Computed values

DFT-PBEsol run on InGa3Al2N6 [R3, No. 146] finished: hole mass (harmonic mean over directions) = 0.532 m_e, shear modulus (Hill average) = 99.08 GPa, Young's modulus (Hill average) = 251.6 GPa, elastic constant C11 = 329.2 GPa, elastic constant C12 = 125.9 GPa
r2SCAN+D4 run on C6N6O3 [P2_1, No. 4], pressurized to 6 GPa (remark: doubtful) finished: hole mass (harmonic mean over directions) = 2.927 m_e
DFT-r2SCAN run on Nb2MoO6 [P-31c, No. 163] finished: density of states within about 0.4 eV of the Fermi level = 0.600 states/eV per atom, energy relative to the P-31m order with 67% unlike pairs = -96.59 meV/atom
DFT-r2SCAN run on SrSnSe2 [P4/mmm, No. 123] (remark: doubtful: the gap is so narrow that the bands may be inverted) finished: electron effective mass = 0.08 electron masses